Calculated properties

GGA-PBEsol predicts that HfSiS4 (space group I41/amd) has a Debye characteristic temperature from elastic data of 384.6 K.
r²SCAN gives LuIr$_{4}$Au (space group F-43m) (on the lattice of LuNi4Au) (remark: without LO-TO splitting) a highest phonon wavenumber at q = 0 (without LO–TO splitting) of 414 cm⁻¹.
GGA-PBEsol predicts that CsAgSnCl6 (space group P312) (+2.25% shear strain between [11-20] and [1-100]) (remark: without LO-TO splitting) has a highest phonon wavenumber at q = 0 (without LO–TO splitting) of 289 cm⁻¹.
GGA-PBEsol predicts that Cs$_{2}$Hg$_{3}$Sn$_{2}$S$_{8}$ (space group P-1) has a frequency of the lowest Γ-point optical mode (negative values denote imaginary frequencies) of 26.34 cm⁻¹.
PBE0 gives CsK$_{2}$As (space group Fm-3m) a theoretical direct gap E$_{g}$,dir of 2.074 eV.
r²SCAN gives MgScRh (space group P-62m) a unit cell dimension a of 7.034 angstrom, a c-axis length of 3.834 angstrom, a crystal density of 5.221 g/cm^3 and a ⟨d$_{NN}$⟩ of 2.708 angstrom.
GGA-PBEsol predicts that Pt2Ni2CuRu3 (space group Fmmm) has a unit cell dimension a of 7.300 angstrom, a lattice constant b of 7.380 angstrom, a c-axis length of 7.659 angstrom, a crystal density of 14.07 g/cm^3, a ⟨d$_{NN}$⟩ of 2.595 angstrom and a min. Ru–1NN distance of 2.595 angstrom.
MACE-MPA-0+D3(BJ) (machine-learned potential) predicts that stannite Cu2ZnGeS4 (space group I-42m) (+2.4% uniaxial strain along [001], other dimensions held) has a frequency of the lowest Γ-point optical mode (negative values denote imaginary frequencies) of 76.46 cm⁻¹.
r²SCAN predicts that Bi$_{2}$OSe$_{2}$ (space group Cmc2$_{1}$) has a harmonic average of the effective mass of holes over crystal directions of 0.661 m0.
GGA-PBEsol predicts that VTaCB (space group P-6m2) has a frequency of the lowest Γ-point optical mode (negative values denote imaginary frequencies) of 249.3 cm⁻¹, a ρ$_{ph}$(300 K) in the ab plane of 30.29 μΩ cm, an e-ph resistivity at 300 K (I ∥ c) of 8.674 μΩ cm, an electron-phonon coupling strength λ of 0.351 and a mean free path of electrons at 300 K of 9.397 nm.
AM05 gives Ti2Rh (space group I4/mmm) an E$_{f}$ of -0.6 eV per atom.
r²SCAN predicts that Ba$_{2}$WO$_{5}$ (space group Pnma) (+3.6% uniaxial strain along [100], other dimensions held) (remark: without LO-TO splitting) has a highest phonon wavenumber at q = 0 (without LO–TO splitting) of 833 cm⁻¹.
SCAN gives Al$_{4}$P$_{2}$AsSb (space group Pmm2) an E$_{f}$ of -0.5 eV per atom.
GGA-PBEsol predicts that Ta$_{2}$Ru (space group P4/mmm) has a ρλ figure of merit for c-axis transport of 21.49 10⁻¹⁶ Ω m² and a ΔE (vs. I4/mmm phase) of 18.50 meV per atom.
HISS+SOC gives In2S2Se (space group Cc) an average volume per atom of 28 Å3/atom.
GW (G0W0 from r2SCAN) predicts that Pb6S5Te (space group C2/m) has a theoretical direct gap E$_{g}$,dir of 0.893 eV.